First-principles data

## β-N4Si3, B_Si–Ge_Si pair, charge 0, spin 1/2, about Cs symmetry, nucleus: N with 1 B at 1.58 Å and 2 Si at 1.73 Å, 2.59 Å from the atom with the most spin, mean of 2 alike
PBEsol on HSE06 geometries results
isotropic ¹⁴N hfcc: 2.18 MHz
¹⁴N dipolar HFCC A_dip (A∥ = A_iso + 2A_dip): 2.22 MHz
CQ(¹⁴N): -2.24 MHz
Voronoi atomic spin population ρ: 0.041 electrons

## AlN, Au_Al, charge +1, spin 3/2, about C3v symmetry, nucleus: N with 3 Al at 1.89 to 1.90 Å and 1 Au at 2.12 Å, 2.12 Å from the atom with the most spin
DD-PBE0 on HSE06 geometries results
isotropic ¹⁴N hfcc: 5.72 MHz
¹⁴N dipolar HFCC A_dip (A∥ = A_iso + 2A_dip): 5.66 MHz
CQ(¹⁴N): 4.05 MHz
Voronoi atomic spin population ρ: 0.416 electrons

## cubic BN in #216, C_N–V_N pair, charge -1, spin 1/2, about Cs symmetry, nucleus: N with 4 B at 1.53 to 1.58 Å, 4.01 Å from the atom with the most spin, mean of 2 alike
DD-PBE0 on HSE06 geometries results
isotropic ¹⁴N hfcc: 9.59 MHz
¹⁴N dipolar HFCC A_dip (A∥ = A_iso + 2A_dip): 1.04 MHz
CQ(¹⁴N): 0.33 MHz
Voronoi atomic spin population ρ: 0.019 electrons

## GaN, Ca_Ga–Mg_Ga pair, charge -1, spin 1/2, about Cs symmetry, nucleus: N with 4 Ga at 1.93 to 1.97 Å, 2.9 Å from the atom with the most spin, mean of 2 alike
PBEsol on HSE06 geometries results
isotropic ¹⁴N hfcc: 2.43 MHz
¹⁴N dipolar HFCC A_dip (A∥ = A_iso + 2A_dip): 3.09 MHz
CQ(¹⁴N): 0.29 MHz
Voronoi atomic spin population ρ: 0.058 electrons